{"compound": "D019 MgCd3", "space_group": "P63/mmc", "system": "(0001) surface, 10.1 Å film", "method": "r2SCAN meta-GGA", "remark": "doubtful", "density of states within about 0.2 eV of the Fermi level [states/eV per atom]": 0.259}
{"compound": "TiMo2Si6", "space_group": "C222", "method": "GGA-PBEsol", "density of states within about 0.2 eV of the Fermi level [states/eV per atom]": 0.390}
{"compound": "ordered Sn0.25Si0.75", "space_group": "P3", "method": "GGA-PBE", "volume [Å³ per atom]": 23.8}
{"compound": "AgAl", "space_group": "R-3m", "system": "neutral Ag vacancy, 32-atom cell", "method": "r²SCAN+D3(BJ)-ATM", "density of states within about 0.4 eV of the Fermi level [states/eV per atom]": 0.307}
{"compound": "TiMoAl6", "space_group": "C2/m", "system": "neutral Al monovacancy (V_Al) (next to 8 Al, 2 Mo and 2 Ti), 24-site supercell", "method": "r²SCAN+rVV10", "density of states within about 0.4 eV of the Fermi level [states/eV per atom]": 0.358}
{"compound": "NaCl-type zinc monoselenide", "method": "GGA-PBE", "theoretical band gap [eV]": 0.00, "observed": "ZnSe (F-43m): band gap 2.8 eV (0 K)"}
{"compound": "Hf2TeSe3", "space_group": "P-3m1", "method": "PBE+D3(BJ)", "lattice constant a [Å]": 7.505, "lattice constant c [Å]": 6.272, "density [g/cm³]": 7.832, "mean distance to the nearest neighbour [Å]": 2.705, "mean spacing of the layers [Å]": 6.272}
{"compound": "WSi2 (tungsten silicide)", "system": "(110)-cut slab, thickness: approx. 11 Å", "method": "GGA-PBE", "density of states within about 0.2 eV of the Fermi level [states/eV per atom]": 0.467}
{"compound": "GeSi3", "space_group": "C2/m", "method": "GGA-PBE", "remark": "doubtful: it includes the strain energy of another functional's geometry", "energy of formation [eV per atom]": 0.01}
{"compound": "(11-20) ordered SnSi1.5Ge0.5C2 surface", "space_group": "P3m1", "system": "3.4 Å thick", "method": "revPBE", "remark": "doubtful: it includes the strain energy of another functional's geometry", "surface energy [J/m²]": 0.82}
{"compound": "YAl2GaN4", "space_group": "P2/m", "method": "GGA-PBEsol", "mean electron mass [electron masses]": 0.27}
{"compound": "ordered Cd0.4Zn0.6S0.8Se0.2", "space_group": "Cm", "system": "neutral Cd monovacancy (V_Cd) (site 2 of 2), 30-site supercell", "method": "GGA-PBE", "remark": "doubtful: the moment doesn't fit the electron count, so bands are partly filled on this k-mesh", "net spin moment of the cell [μB]": 1.131, "largest spin moment on one atom [μB]": 0.154}